the a-Hf2Pr2O7/GaN interface was studied in DFT-r2SCAN (remark: a learned potential made the glass), where its volumetric mass density of the gate dielectric equals 7.50 g/cm3 and its optical dielectric constant of the insulator equals 4.02.
the a-HfO2/GaN interface was studied in DFT-r2SCAN (remark: a learned potential made the glass), where its volumetric mass density of the gate dielectric equals 8.91 g/cm3 and its optical dielectric constant of the insulator equals 4.13.
the a-Ho0.6Al0.4O1.5/GaN interface was studied in DFT-r2SCAN (remark: a learned potential made the glass), where its volumetric mass density of the gate dielectric equals 6.58 g/cm3 and its optical dielectric constant of the insulator equals 3.37.
Within DFT-r2SCAN, the a-BeZrO3/4H-SiC interface (remark: a learned potential made the glass) is found to have a volumetric mass density of the gate dielectric of 4.42 g/cm3 and an optical dielectric constant of the insulator of 3.89.
Within DFT-r2SCAN, amorphous Lu0.9Ti0.1O1.55 on GaN (remark: a learned potential made the glass) is found to have a volumetric mass density of the gate dielectric of 8.70 g/cm3 and an optical dielectric constant of the insulator of 3.78.
the a-Y0.6Ge0.4O1.7/4H-SiC interface was studied in DFT-r2SCAN (remark: a learned potential made the glass), where its volumetric mass density of the gate dielectric equals 4.71 g/cm3 and its optical dielectric constant of the insulator equals 3.37.
Within DFT-r2SCAN, the a-LaYO3/4H-SiC interface (remark: a learned potential made the glass) is found to have a volumetric mass density of the gate dielectric of 5.47 g/cm3 and an optical dielectric constant of the insulator of 3.93.
Within DFT-r2SCAN, amorphous Sc0.6Al0.4O1.5 on 4H-SiC (remark: a learned potential made the glass) is found to have a volumetric mass density of the gate dielectric of 3.34 g/cm3 and an optical dielectric constant of the insulator of 3.52.
Within DFT-r2SCAN, amorphous Si0.9Dy0.1O1.95 on 4H-SiC (remark: a learned potential made the glass) is found to have a volumetric mass density of the gate dielectric of 2.78 g/cm3 and an optical dielectric constant of the insulator of 2.26.
the a-Ti0.6Hf0.4O2/4H-SiC interface was studied in DFT-r2SCAN (remark: a learned potential made the glass), where its volumetric mass density of the gate dielectric equals 5.61 g/cm3 and its optical dielectric constant of the insulator equals 4.51.
Within DFT-r2SCAN, the a-Sn0.8Si0.2O2/4H-SiC interface (remark: a learned potential made the glass) is found to have a volumetric mass density of the gate dielectric of 5.01 g/cm3 and an optical dielectric constant of the insulator of 3.36.
Within DFT-r2SCAN, the a-Ca0.8Al0.2O1.1/GaN interface (remark: a learned potential made the glass) is found to have a volumetric mass density of the gate dielectric of 2.81 g/cm3 and an optical dielectric constant of the insulator of 3.05.
Within DFT-r2SCAN, amorphous Ta0.6Si0.4O2.3 on 4H-SiC (remark: a learned potential made the glass) is found to have a volumetric mass density of the gate dielectric of 5.04 g/cm3 and an optical dielectric constant of the insulator of 3.12.
Within DFT-r2SCAN, the a-Al0.7La0.3O1.5/GaN interface (remark: a learned potential made the glass) is found to have a volumetric mass density of the gate dielectric of 4.08 g/cm3 and an optical dielectric constant of the insulator of 3.09.
the a-Zn0.6B0.4O1.2/4H-SiC interface was studied in DFT-r2SCAN (remark: a learned potential made the glass), where its volumetric mass density of the gate dielectric equals 3.85 g/cm3 and its optical dielectric constant of the insulator equals 2.88.
the a-SiO2/GaN interface was studied in DFT-r2SCAN (remark: a learned potential made the glass), where its volumetric mass density of the gate dielectric equals 2.31 g/cm3 and its optical dielectric constant of the insulator equals 2.18.
the a-Nd0.5Zn0.5O0.91N0.23/GaN interface was studied in DFT-r2SCAN (remark: a learned potential made the glass), where its volumetric mass density of the gate dielectric equals 6.18 g/cm3 and its optical dielectric constant of the insulator equals 4.65.
the a-Si0.8Ta0.2O1.28N0.55/GaN interface was studied in DFT-r2SCAN (remark: a learned potential made the glass), where its volumetric mass density of the gate dielectric equals 3.56 g/cm3 and its optical dielectric constant of the insulator equals 2.97.